SbNbC2, 2D slab, two layers, turned 180°, Sb over C by HSE03 → calculated minimum direct band gap 1.687 eV
Bi2Se3, 2D slab by r²SCAN+rVV10 → calculated minimum direct band gap 1.560 eV